Simulation summary

According to PBEsol, CsCl-type CoAl has a B_0 of 194 GPa. As measured, it has a bulk modulus of 162 GPa (CsCl type).